Simulation summary

At the DFT (PBEsol) level, Ag2CdS3SeSn (Cm, #8) shows a calculated gap between filled and empty levels of 0.019 eV.

According to HSE06 hybrid DFT, Co3Ge4IrTa4 (R3m, #160) (remark: doubtful: it includes the strain energy of another functional's geometry) has an energy of mixing from TaCoGe and TaIrGe in the P-43m structure of 14.36 meV/atom.

According to r2SCAN+D3(BJ), AsSSbSe2 (Cm, #8) has a mean distance from Sb to its 6 nearest neighbours of 2.815 Å and a mean distance from As to its 6 nearest neighbours of 2.732 Å.

At the MACE-MPA-0 (machine-learned potential) level, Se3V2 (Cm, #8) shows a bulk modulus of 30 GPa.

At the BEEF-vdW level, GdPd2Si2 (Fmmm, #69) shows a magnetic moment of 1.40 μB/atom.

At the DFT (PBEsol) level, a neutral N vacancy in La3N2S (P-3m1) (24-atom cell, from the pure elements) shows a formation energy of 3.40 eV.

At the rVV10 level, a two-dimensional crystal of Ga2In2Se3Te (Pm, #6) (3 layers) (remark: doubtful) shows an electron affinity of 5.20 eV.

According to HSE06 hybrid DFT, a P substitutional on Ge in stannite Cu2GeHgS4 (1 in 4) has a substitution energy of 1.92 eV.

According to r2SCAN meta-GGA, a neutral H interstitial in MgZrGe2O7 (C2) (33-atom cell, from the pure elements) has a formation energy of 2.47 eV.

At the DFT (PBEsol) level, a neutral O vacancy (4-fold site) in Li2SiO3 (Cmc21) (36-atom cell, from the pure elements) shows a formation energy of 5.74 eV.

At the DFT-LDA level, a Sb substitutional on Te in Ga2Se2Te (I41md, #109) (1 in 6) (remark: doubtful: it includes the strain energy of another functional's geometry) shows a substitution energy of 1.28 eV.

At the DFT (PBEsol) level, an Al substitutional on Ga (site 2 of 3) in Ga8Mg2Ni (Cmmm, #65) (1 in 24) shows a density of states within about 0.4 eV of the Fermi level of 0.365 states/eV per atom.

According to DFT-LDA, In5BN3P3 (P3m1) has a formation energy of -0.05 eV/atom.

At the HSE03 level, AuMoV2 (P4/nmm, #129) shows a density of states within about 0.2 eV of the Fermi level of 0.643 states/eV per atom.

According to HSE06 hybrid DFT, a Cd substitutional on Ni in L12 trinickel silicide (1 in 24) has a substitution energy of 1.72 eV.

According to HSE06 hybrid DFT, a Bi substitutional on Sn in Ag3La4Sn (I4/mmm, #139) (1 in 4) has a substitution energy of -0.22 eV.

According to HISS, a (100)-oriented slab of As2Cu2Sr (about 11 Å thick (on the ordered crystal's own axes), with Ag for the outermost Cu) has a calculated band gap of 0.00 eV.

At the HISS+SOC level, the (010) surface of HgZn4S3Se2 (Imm2) (7.9 Å film) (remark: doubtful: it includes the strain energy of another functional's geometry) shows a surface energy of 0.40 J/m2.

According to MACE-MPA-0 (machine-learned potential), Fe substituting for Cu in Mg3Y2Cu (R-3m) (1 in 4) has a substitution energy of 1.18 eV.

At the r2SCAN meta-GGA level, La3PSe2 (Immm) shows a density of states within about 0.2 eV of the Fermi level of 0.448 states/eV per atom.

At the r2SCAN meta-GGA level, a Bi substitutional on vanadium in ilmenite-type CuO3V (R-3, #148) (1 in 8) shows a calculated widest gap near the Fermi level of 0.353 eV and a calculated gap between filled and empty levels of 0.000 eV.

At the HSE06 hybrid DFT level, a neutral Ir-on-Ta antisite in LaTa2Ir2 (I4/mmm) (25-atom cell) shows a density of states within about 0.4 eV of the Fermi level of 0.542 states/eV per atom.

At the HSE06 hybrid DFT level, a neutral Al-on-Sc antisite (site 1 of 4) in Al2Sc9Zr (P4/mmm, #123) (24-atom cell, from the pure elements) (remark: doubtful: it includes the strain energy of another functional's geometry) shows a formation energy of -0.74 eV.

According to BEEF-vdW, an Al substitutional on Ga in GaTi2 (I4/mmm, #139) (1 in 9) has a density of states within about 0.4 eV of the Fermi level of 0.855 states/eV per atom.